DFT results

r2SCAN on HSE06 geometries gives a B atom occupying a C lattice site next to a Cl atom occupying a C lattice site in 4H-carborundum (4H polytype, charge +1, spin 1/2, on the hexagonal site of C and the quasi-cubic site of C, about Cs symmetry, nucleus: Si with 4 C at 1.88 to 1.91 Å and 1 Si at 2.62 Å, 2.62 Å from the atom with the most spin, mean of 2 alike) (remark: the isotropic part lacks core polarization) a ²⁹Si Fermi contact term of -21.4 MHz and an anisotropic ²⁹Si hyperfine constant b (A∥ = a + 2b) of -0.81 MHz.